{"formula": "Pd₅Sc₄Ca", "sg": "P4/mmm", "case": "(110) facet, 4.7 Å thick film", "xc": "r2SCAN meta-GGA", "⟨dNN⟩ [Å]": 2.656, "distance between the top and bottom atomic planes of the slab [Å]": 2.732, "minimum atomic pair distance r_min [Å]": 2.570}
{"formula": "Au₆MgBa₂Si", "sg": "R-3m", "case": "(11-20) facet, 6.7 Å thick film", "xc": "r2SCAN meta-GGA", "⟨dNN⟩ [Å]": 2.640, "distance between the top and bottom atomic planes of the slab [Å]": 6.520, "minimum atomic pair distance r_min [Å]": 2.443}
{"formula": "Ca3PdCu", "sg": "P21/m", "case": "(010) surface, 4.2 Å film", "xc": "r2SCAN meta-GGA", "⟨dNN⟩ [Å]": 2.782, "distance between the top and bottom atomic planes of the slab [Å]": 3.018, "minimum atomic pair distance r_min [Å]": 2.311}
{"formula": "Co₅Zr₄Sc", "sg": "P4/mmm", "case": "(110) facet, 8.9 Å thick film", "xc": "r2SCAN meta-GGA", "⟨dNN⟩ [Å]": 2.641, "distance between the top and bottom atomic planes of the slab [Å]": 6.924, "minimum atomic pair distance r_min [Å]": 2.546}
{"formula": "Ga₂Pd₆Sc", "sg": "C2/m", "case": "(010) facet, 9.0 Å thick film", "xc": "r2SCAN meta-GGA", "⟨dNN⟩ [Å]": 2.571, "distance between the top and bottom atomic planes of the slab [Å]": 7.066, "minimum atomic pair distance r_min [Å]": 2.503}
{"formula": "Fe2Te", "sg": "P-3m1", "case": "sheet, 1 layer", "xc": "rVV10", "⟨dNN⟩ [Å]": 2.452, "vertical distance between the top and bottom atoms [Å]": 4.668, "unit-cell parameter a [Å]": 4.022}
{"formula": "CaMgGe", "sg": "Pnma", "case": "(001) surface, 4.1 Å film", "xc": "HSE06 hybrid DFT", "⟨dNN⟩ [Å]": 2.738, "distance between the top and bottom atomic planes of the slab [Å]": 2.808, "minimum atomic pair distance r_min [Å]": 2.653}
{"formula": "LaBa₄O₅", "sg": "I4", "case": "(100) facet, 17.1 Å thick film", "xc": "r2SCAN meta-GGA", "⟨dNN⟩ [Å]": 2.484, "distance between the top and bottom atomic planes of the slab [Å]": 16.68, "minimum atomic pair distance r_min [Å]": 2.281}
{"formula": "TlSe-type InGaSe2", "sg": "I4/mcm", "case": "(100) surface, 12.1 Å film", "xc": "r2SCAN meta-GGA", "⟨dNN⟩ [Å]": 2.540, "distance between the top and bottom atomic planes of the slab [Å]": 10.68, "minimum atomic pair distance r_min [Å]": 2.410}
{"formula": "ZnAgSc₄", "sg": "P4/mmm", "case": "(110) facet, 4.6 Å thick film", "xc": "r2SCAN meta-GGA", "⟨dNN⟩ [Å]": 2.767, "distance between the top and bottom atomic planes of the slab [Å]": 2.283, "minimum atomic pair distance r_min [Å]": 2.755}
{"formula": "W₃Ta₅", "sg": "P4/mmm", "case": "(110) facet, 6.8 Å thick film", "xc": "r2SCAN meta-GGA", "⟨dNN⟩ [Å]": 2.731, "distance between the top and bottom atomic planes of the slab [Å]": 4.521, "minimum atomic pair distance r_min [Å]": 2.719}
{"formula": "ULi₄O₅", "sg": "I4/m", "case": "(110) facet, 14.2 Å thick film", "xc": "HSE06 hybrid DFT", "⟨dNN⟩ [Å]": 1.978, "distance between the top and bottom atomic planes of the slab [Å]": 12.80, "minimum atomic pair distance r_min [Å]": 1.853}
{"formula": "NiCaPN", "case": "(100) surface slab, thickness: approx. 7 Å, indexing: ordered cell, substitution: Cd for outermost Ca", "xc": "DFT (PBEsol)", "⟨dNN⟩ [Å]": 1.943, "vertical distance between the top and bottom atoms [Å]": 7.561, "nearest-neighbour separation between a substitutional atom and the host film [Å]": 2.655}
{"formula": "Pd8AuIn2", "sg": "Immm", "case": "(001) surface, 12.0 Å film", "xc": "r2SCAN meta-GGA", "⟨dNN⟩ [Å]": 2.699, "distance between the top and bottom atomic planes of the slab [Å]": 10.70, "minimum atomic pair distance r_min [Å]": 2.652}
{"formula": "Zr3IrGa5", "sg": "P-62m", "case": "(10-10) surface, 23.0 Å film", "xc": "r2SCAN meta-GGA", "⟨dNN⟩ [Å]": 2.620, "distance between the top and bottom atomic planes of the slab [Å]": 21.73, "minimum atomic pair distance r_min [Å]": 2.531}
{"formula": "HfYN₂", "sg": "R-3m", "case": "(11-20) facet, 9.8 Å thick film", "xc": "r2SCAN meta-GGA", "⟨dNN⟩ [Å]": 2.204, "distance between the top and bottom atomic planes of the slab [Å]": 8.734, "minimum atomic pair distance r_min [Å]": 2.091}
{"formula": "ZnCoIr₂", "case": "(110) surface slab, approximately 8 Å thick, with Fe on the outermost Co sites", "xc": "DFT (PBEsol)", "⟨dNN⟩ [Å]": 2.534, "vertical distance between the top and bottom atoms [Å]": 6.004, "nearest-neighbour separation between a substitutional atom and the host film [Å]": 2.480}
{"formula": "TaTi2Sn2Se10", "sg": "C2/m", "case": "sheet, 2 layers", "xc": "r2SCAN+D3(BJ)", "⟨dNN⟩ [Å]": 2.551, "vertical distance between the top and bottom atoms [Å]": 9.259, "mean interlayer spacing ⟨d⟩ [Å]": 6.131}
{"formula": "BaPdZnAl", "sg": "R3m", "case": "(11-20) surface, 10.9 Å film", "xc": "r2SCAN meta-GGA", "⟨dNN⟩ [Å]": 2.710, "distance between the top and bottom atomic planes of the slab [Å]": 9.947, "minimum atomic pair distance r_min [Å]": 2.449}
{"formula": "ZnBa", "sg": "Pm-3m", "case": "(110) facet, 16.9 Å thick film", "xc": "r2SCAN meta-GGA", "⟨dNN⟩ [Å]": 3.399, "distance between the top and bottom atomic planes of the slab [Å]": 14.52, "minimum atomic pair distance r_min [Å]": 3.338}
{"formula": "Hf2WSi2", "sg": "P4/mbm", "case": "(100) surface, 6.6 Å film", "xc": "r2SCAN meta-GGA", "⟨dNN⟩ [Å]": 2.572, "distance between the top and bottom atomic planes of the slab [Å]": 5.343, "minimum atomic pair distance r_min [Å]": 2.471}
{"formula": "Nb₃Zr₂Hf₂N₇", "sg": "C2/m", "case": "(100) facet, 9.9 Å thick film", "xc": "r2SCAN meta-GGA", "⟨dNN⟩ [Å]": 2.131, "distance between the top and bottom atomic planes of the slab [Å]": 9.171, "minimum atomic pair distance r_min [Å]": 2.078}
{"formula": "TiZr₂Se₆", "sg": "P-31m", "case": "2D form, 1 ML", "xc": "HSE06+D3", "⟨dNN⟩ [Å]": 2.595, "vertical distance between the top and bottom atoms [Å]": 3.094, "unit-cell parameter a [Å]": 6.417}
{"formula": "Pt₄RhTa₅", "sg": "P4/mmm", "case": "(101) facet, 11.1 Å thick film", "xc": "r2SCAN meta-GGA", "⟨dNN⟩ [Å]": 2.735, "distance between the top and bottom atomic planes of the slab [Å]": 10.82, "minimum atomic pair distance r_min [Å]": 2.634}